compound	symmetry	system	method	remark	result
Rh$_{2}$Mg$_{2}$Li$_{2}$B	I4/mmm, No. 139	-	DFT-r2SCAN	-	total magnetic moment per atom 0.00 Bohr magnetons per atom
Ba$_{3}$Sb$_{2}$P$_{4}$	P-1, No. 2	-	DFT-r2SCAN	-	computed VBM–CBM gap 0.46 eV
iron orthosilicate (Fe$_{2}$SiO$_{4}$)	Fddd, No. 70	-	DFT-HSE06	-	computed VBM–CBM gap 2.39 eV
Cu4IrO4	Pmmm	-	DFT-r2SCAN	-	atomic volume 11.0 Å³ per atom
LiSiPS	Pca2$_{1}$, No. 29	-	DFT-HSE06	-	computed VBM–CBM gap 3.21 eV
AlRhSr	P4/nmm, No. 129	-	DFT-r2SCAN	-	enthalpy of formation -0.77 eV atom⁻¹
NH$_{4}$Mo$_{2}$F$_{13}$	C2, No. 5	-	r²SCAN+rVV10	-	atomic volume 11.1 Å³ per atom
BaSrCu2S3	P212121	-	DFT-HSE06	-	atomic volume 22.8 Å³ per atom
Rb2Ni2O5	C2	-	r²SCAN+U	-	computed VBM–CBM gap 0.79 eV
MoCoNiS$_{4}$	I-42d, No. 122	-	r²SCAN+rVV10	-	enthalpy of formation -0.68 eV atom⁻¹
HfFe$_{2}$O$_{5}$	Cmcm, No. 63	-	DFT-r2SCAN	-	G 65 GPa; E 174 GPa
TiPd$_{2}$O$_{4}$	P2/m, No. 10	-	DFT-HSE06	-	atomic volume 11.4 Å³ per atom
BaPt5In2	Amm2	-	DFT-r2SCAN	-	atomic volume 20.3 Å³ per atom
Bi$_{2}$B$_{9}$S$_{9}$	P-3m1, No. 164	-	r²SCAN+rVV10	-	atomic volume 17.2 Å³ per atom
VMgO$_{3}$	Cmcm, No. 63	-	r²SCAN+U	the magnetic order is undecided	max. atomic moment 0.72 Bohr magnetons; magnetic polarization J 0.00 T; energy of the lowest non-ferromagnetic order relative to the ferromagnetic state 0.0 meV per magnetic atom
Cu$_{2}$GeSiO$_{6}$	Pmma, No. 51	-	r²SCAN+U	-	G 29 GPa; E 73 GPa
Ni2SnRuO6	Pmn21	-	r²SCAN+U+rVV10	-	max. atomic moment 1.65 Bohr magnetons; magnetic polarization J 0.00 T; modulus of the electron spin polarization P(E$_{F}$) 0.00 %
MnW$_{8}$Ti	R-3m, No. 166	-	DFT-r2SCAN	-	enthalpy of formation 0.02 eV atom⁻¹
ScTh$_{2}$Ca	Pmmn, No. 59	-	DFT-r2SCAN	-	total magnetic moment per atom 0.00 Bohr magnetons per atom
Ni3O4	Cmmm	gap: own, wavelength: 589, thickness: 500	r²SCAN+U with independent particles and r²SCAN+U's gap, at long wavelengths	-	long-wavelength refractive index (IPA) 2.74; long-wavelength birefringence in the independent-particle approximation 0.329
TcNb$_{2}$	I4/mmm, No. 139	(114)-oriented surface	DFT-r2SCAN	-	surface formation energy 2.96 J m⁻²
SrMo2O7	P1	-	DFT-r2SCAN	-	crystal density 4.48 g/cm3; energy relative to competing phases 17 meV atom⁻¹; cohesive energy 5.77 eV atom⁻¹
BiGeTe3	R3m	(0001) surface	r²SCAN+rVV10	-	surface formation energy 0.19 J m⁻²
K2BaCu4F16	P422	(101) surface	DFT-r2SCAN	may be polar	surface formation energy 0.30 J m⁻²
VMg$_{2}$Se$_{4}$F	Pm, No. 6	-	r²SCAN+rVV10	the magnetic order is undecided	max. atomic moment 2.36 Bohr magnetons; magnetic polarization J 0.08 T; modulus of the electron spin polarization P(E$_{F}$) 6 %; energy of the lowest non-ferromagnetic order relative to the ferromagnetic state -39 meV per magnetic atom
MoNiMgLiO$_{4}$	I-4m2, No. 119	-	r²SCAN+U	-	B$_{0}$ 168 GPa
MnBi	P4/nmm	(001) surface	r²SCAN+rVV10	-	vacuum work function 4.44 eV
Co$_{2}$BaGeO$_{6}$	Pbcm, No. 57	-	r²SCAN+U	-	total magnetic moment per atom 0.00 Bohr magnetons per atom
BiCu$_{2}$V	I4/mmm, No. 139	-	r²SCAN+rVV10	-	enthalpy of formation 0.39 eV atom⁻¹
Sn2VO4F	P21/c	-	r²SCAN+rVV10	-	computed VBM–CBM gap 0.31 eV
V$_{2}$NbO$_{6}$	P2$_{1}$/c, No. 14	-	r²SCAN+U	-	atomic volume 10.7 Å³ per atom
LiBe4In4Al5Si6N20	Pc	-	DD-r²SCANH with spin-orbit coupling	-	lowest direct band-to-band transition energy minus band gap in DD-r2SCANH 0.17 eV